First-principles data

crystal; symmetry; case; method; remark; cell volume per atom [Å^3/atom]
HgB2C8P8; P-3m1; -; rVV10; -; 24.1
Mg₂Zn₂S₃Te; P3m1, No. 156; at 6 GPa; SCAN; -; 21.3
BaFe₂Se₄; I4/m, No. 87; -; DFT (PBEsol); not the ground state; 22.1
Ge₂MgSe₂Te; Immm, No. 71; -; SevenNet-0 (machine-learned potential); -; 24.1
Sn₄C₃Ge; I-42m, No. 121; -; r2SCAN meta-GGA; -; 18.8
Ti4ZrN4; I4/m; -1.5% biaxial strain in the (001) plane; r2SCAN meta-GGA; -; 10.8
HgZn₃S₄; Cm, No. 8; -; DFT (PBEsol); -; 20.6
ZnSnP₂; P-4m2, No. 115; +1% equibiaxial strain in (001); MACE-MPA-0 (machine-learned potential); -; 23.6